{"formula": "K3As", "sg": "P63/mmc", "case": "Ge substituting for As, 1 in 6", "xc": "HSE06", "remark": "doubtful", "net spin moment of the cell [μB]": 1}
{"formula": "Al4P3N", "sg": "P-43m, #215", "case": "Ge(P) center, site fraction 1/12", "xc": "PBEsol", "remark": "doubtful: the moment doesn't fit the electron count, so bands are partly filled on this k-mesh", "net spin moment of the cell [μB]": 0.870, "largest spin moment on one atom [μB]": 0.210}
{"formula": "In2GeSiO7", "sg": "Cm, #8", "case": "N(O) center (site 5 of 5), site fraction 1/21", "xc": "LDA", "net spin moment of the cell [μB]": 1, "largest spin moment on one atom [μB]": 0.859}
{"formula": "GaAlO3", "sg": "Cm", "case": "Pb substituting for Ga (6-fold site), 1 in 6", "xc": "PBEsol", "net spin moment of the cell [μB]": 0.958, "largest spin moment on one atom [μB]": 0.137}
{"formula": "cristobalite-type BPO4", "sg": "I-4", "case": "Si substituting for B, 1 in 5", "xc": "vdW-DF-cx", "net spin moment of the cell [μB]": 1, "largest spin moment on one atom [μB]": 0.252}
{"formula": "Li2MgPb", "sg": "P63/mmc, #194", "case": "v(Mg)× center, 24-atom supercell", "xc": "PBEsol", "remark": "doubtful: the moment doesn't fit the electron count, so bands are partly filled on this k-mesh", "net spin moment of the cell [μB]": 0.603, "largest spin moment on one atom [μB]": 0.047}
{"formula": "WMoSe4", "sg": "Pmmn, #59", "case": "Se(Mo)× center, 24-atom supercell", "xc": "r2SCAN+D3(BJ)", "remark": "doubtful: the moment doesn't fit the electron count, so bands are partly filled on this k-mesh", "net spin moment of the cell [μB]": 0.625, "largest spin moment on one atom [μB]": 0.373}
{"formula": "ZnSiN2 (zinc silicon nitride)", "sg": "P3m1, #156", "case": "v(N)× center (next to 3 Si and 1 Zn), 36-atom supercell", "xc": "PBE", "remark": "doubtful: the moment doesn't fit the electron count, so bands are partly filled on this k-mesh", "net spin moment of the cell [μB]": 0.777, "largest spin moment on one atom [μB]": 0.071}
{"formula": "wurtzite ZnSe", "sg": "P63mc", "case": "Sb substituting for Se, under +0.75% of biaxial strain in the (0001) plane, 1 in 18", "xc": "PBEsol", "remark": "doubtful: the moment doesn't fit the electron count, so bands are partly filled on this k-mesh", "net spin moment of the cell [μB]": 0.727, "largest spin moment on one atom [μB]": 0.134}
{"formula": "CsCl-type CoFe", "case": "v(Fe)× center, 32-atom supercell", "xc": "PBEsol", "net spin moment of the cell [μB]": 67.83, "largest spin moment on one atom [μB]": 2.724}
{"formula": "MgCd2ZnS2O2", "sg": "Amm2, #38", "case": "P(S) center (next to 2 Zn), site fraction 1/8", "xc": "LDA", "remark": "doubtful: the moment doesn't fit the electron count, so bands are partly filled on this k-mesh", "net spin moment of the cell [μB]": 0.801, "largest spin moment on one atom [μB]": 0.346}
{"formula": "Zn2GaAl3O8", "sg": "R-3m, #166", "case": "Cu(Zn) center, site fraction 1/4", "xc": "SCAN", "net spin moment of the cell [μB]": 1, "largest spin moment on one atom [μB]": 0.686}